First-principles data

With r2SCAN meta-GGA, we obtain for MgHg₂Te₃ (Imm2, orthorhombic) a mean atomic volume of 34.9 Å^3/atom.
Calculations on K₂Na₂OSe (P4mm, tetragonal) ((100) in-plane biaxial strain of -0.8%) with vdW-DF-cx yield a mean atomic volume of 22.5 Å^3/atom.
With r²SCAN+rVV10, we obtain for SrGe₂Br₆ (C2/m, monoclinic) a mean atomic volume of 31.7 Å^3/atom.
Calculations on Au₂CuAl₃ (P3̄m1, trigonal) with EAM (force field) yield a mean atomic volume of 16.6 Å^3/atom.